Simulation summary

formula; space group; system; theory; remark; result
amorphous 5:1:6 indium-gallium-zinc oxide; -; In atom (bonded to 5 O at 2.03 to 2.24 Å), pristine, quenched model 4; LAK on r²SCAN geometries; "such values missed their lab check, which had only other elements; a learned potential made the glass"; QCC C_Q for In-115 191 MHz
polar o-ZrO2 co-doped on the cation sublattice with Ga (3.12%) and Ta (3.12%); -; σ = 0, Zr30GaTaO64 SQS (one configuration), monodomain, direction 1 = longest axis, direction 3 = +P defined from the fluorite structure; r²SCAN; not checked against measurements; "elastic stiffness coefficient c44 (Voigt notation) 82 GPa; elastic stiffness coefficient c55 (Voigt notation) 77 GPa; elastic stiffness coefficient c66 (Voigt notation) 113 GPa"
a shorted capacitor of polar (Pca21) Hf0.5Zr0.5O2 (111) between Ru(0001) electrodes; -; 6 cation planes thick, ordered alloy, hcp Ru strained to fit the film, abrupt single-domain model, polarization counted from cubic fluorite, with 1 O added for each outermost cation at its top interface, polarized away from the top interface; PBEsol on r²SCAN+rVV10 geometries; not checked against measurements; out-of-plane E-field in the film (negative if depolarizing) -3.2 MV/cm
gas-phase reaction Al(CH3)ClI → Al(CH3)I + Cl; -; -; rev-vdW-DF2//PBE0-D3(BJ); not checked against measurements; reaction enthalpy ΔrH at T = 298 K 470.2 kJ/mol
ordered Hf0.5Zr0.5O2; Pc, no. 7; complex of substitutional carbon on the oxygen site and the hydrogen interstitial, polar orthorhombic phase, Hf and Zr in alternate (001) planes, charge -1, on the O site with 2 Hf at 2.12 to 2.24 Å and 2 Zr at 2.15 to 2.26 Å, atom: O with 2 Hf at 2.08 to 2.21 Å, 2 Zr at 2.19 to 2.33 Å and 1 C at 2.62 Å, 2.3 Å from the defect; HSE06 ΔSCF on r²SCAN geometries; such values missed their lab check; "O 1s XPS chemical shift vs. the equivalent site in the defect-free crystal -0.43 eV; O 1s binding energy minus its site-averaged value in the defect-free lattice -0.18 eV"
gas-phase reaction BiPhCl2 → BiCl2 + Ph; -; -; a collision-limit estimate on r²SCAN-D4//PBE0-D3(BJ); not checked against measurements; "log₁₀ of the upper-bound high-pressure-limit rate coefficient in s⁻¹ at 200 °C -5.6; log₁₀ of the upper-bound high-pressure-limit rate coefficient in s⁻¹ at 300 °C -1.3; log₁₀ of the upper-bound high-pressure-limit rate coefficient in s⁻¹ at 400 °C 1.7"
t-phase Hf0.5Zr0.5O2 (space group P42/nmc) with 6.25 cation% In and 6.25 cation% Ta; -; zero stress, one Hf14Zr14In2Ta2O64 special quasirandom structure (SQS); r²SCAN+rVV10; -; "In effective coordination number 5.8; average bond length lav of In 2.168 Å; Hf effective coordination number 6.4; average bond length lav of Hf 2.129 Å; Zr effective coordination number 6.5; average bond length lav of Zr 2.148 Å"
first transition state in the aqueous oxidation of the Si-Si bond of Si(OH)3-SiH3 (a cluster model of silicon) by HO2⁻; -; "no further explicit waters, etchant at 1 mol/L, multistep oxidation; at this point: Si-O forms and H transfer"; B3LYP-D4/C-PCM; -; "length of the Si–Si bond to the leaving group 2.331 Å; abs(ν_imag) 50 cm⁻¹; incipient Si–O bond length 2.667 Å; forming bond–leaving group bond angle 71 deg"
CuAu-type In0.5Ga0.5As; -; complex of a missing arsenic atom and the hydrogen interstitial, atomically ordered alloy, global-minimum geometry for each charge state q; HSE06; not checked against measurements; "ε(2+/0) − Ev 0.34 eV; ∂(ε(+2/0) − E_VBM)/∂P -58 meV/GPa; pressure dependence of the (+2/0) level depth below EC, d(EC − ET)/dP 161 meV/GPa"
(111)-oriented silicon with hydrogen surface termination outside the reaction site; -; band of the symmetric P-H stretch of PH2 bonded to Si (one mode per cell) at the reacting site after the step PH3(g) → PH2* + H* (at two neighbouring top atoms (bare Si and bare Si)), cell area 1.2 nm²; r²SCAN+rVV10; the product may have lower forms; "d_avg of the bonds involved in the stretching mode 1.423 Å; Cartesian interatomic force constant along the bond 19.6 eV/Å²"
an isolated pair of neutral Co and Os atoms; -; lowest electronic state found, relative to the separate atoms; scalar-relativistic ωB97M-V; not checked against measurements; "potential energy of interaction with the atoms 0.35 Å apart 7346.4 eV; potential energy of interaction with the atoms 0.4 Å apart 4956.5 eV; potential energy of interaction with the atoms 0.45 Å apart 3459.6 eV; potential energy of interaction with the atoms 0.5 Å apart 2481.6 eV; potential energy of interaction with the atoms 0.6 Å apart 1330.2 eV; potential energy of interaction with the atoms 0.7 Å apart 720.0 eV"
distorted, bare (100) slab of cubic TaN; -; "C atom (in C4F6; bonded to F and 2 C; one of 2 alike) of reacted octafluorocyclobutane (split into C4F6 (on Ta) and 2 × F (on Ta)), coverage = 0.65/nm2"; r²SCAN+rVV10; "the thin slab distorts; the surface is metastable, as it has a lower form; other products may be lower"; "d_C-F 1.29 Å; smallest bond length d(C–C) 1.35 Å; longest C–C bond 1.49 Å; z coordinate relative to the highest non-hydrogen atom of the slab without adsorbate 3.5 Å"